| crystal | space group | theory | calculated smallest valence-to-conduction band separation at the same k-point [eV] | calculated band-gap energy (incl. SOC) [eV] |
|---|---|---|---|---|
| cubic HgGa<sub>2</sub>O<sub>4</sub> | #227 | HSE06 | 2.18 | 2.10 |